Calculated properties

We ran DD-PBE0 on HSE06 geometries on Ti on Zr's site next to interstitial O in monoclinic ZrO2 (P21/c) (charge +1, spin 1/2, about C1 symmetry, nucleus: Zr with 8 O at 2.10 to 2.37 Å, 2.2 Å from the atom with the most spin) and found that its ⁹¹Zr nuclear quadrupole coupling constant (NQCC) is -38.9 MHz and its net unpaired spin inside the atomic Voronoi polyhedron is -0.012 electrons.
We ran PBEsol on HSE06 geometries on La on Hf's site next to interstitial H in HfZrO4 (Pc) (polar orthorhombic phase, Hf and Zr in alternate (001) planes, charge +1, spin 1/2, about C1 symmetry, nucleus: Zr with 7 O at 2.02 to 2.30 Å, 4.01 Å from the atom with the most spin) (remark: a lower, rearranged state exists) and found that its ⁹¹Zr nuclear quadrupole coupling constant (NQCC) is 24.8 MHz and its net unpaired spin inside the atomic Voronoi polyhedron is 0.009 electrons.